Calculated properties

DD-PBE0 on HSE06 geometries run on hexagonal La2O3 (P-3m1), defect pair of Y at the La position and Hf at the La position, charge 0, spin 1/2, about C1 symmetry, nucleus: La with 7 O at 2.37 to 3.14 Å, with the most spin (remark: the isotropic part lacks core polarization) finished: ¹³⁹La Fermi contact hyperfine coupling = 55.3 MHz, anisotropic HF constant b of ¹³⁹La (defined by A∥ = a + 2b) = 8.04 MHz